Formula, Space group, System, Functional, Highest power factor over relaxation time (300 K) [×10¹⁰ W/(m K² s)], Highest power factor over relaxation time (600 K) [×10¹⁰ W/(m K² s)], Highest power factor over relaxation time (900 K) [×10¹⁰ W/(m K² s)]
KAl(CO3)(OH)2, Cmcm, electrons, r2SCAN+SOC, 5.3, 12, 18
orthorhombic Nb2 O4 Sr1, Pbcm, hole carriers, r2SCAN+SOC, 3.3, 8.7, 15